Simulation summary

[HSE] TbAgCr2O8 (I-4m2) (remark: 4f levels left out): calculated E_g (direct) = 2.38 eV
[HSE] AgZnF3 (P4/mbm): calculated band-gap energy = 3.37 eV
[r²SCAN] AuAs4 (P2_1/c): Im ε_inter at ħω = 3 eV = 16, Im ε_inter at ħω = 5 eV = 11
[r²SCAN] ZrRhPdCu (F-43m): closest Rh–Cu contact distance = 2.71 angstrom, closest Zr–Pd contact distance = 2.71 angstrom, closest Zr–Rh contact distance = 2.71 angstrom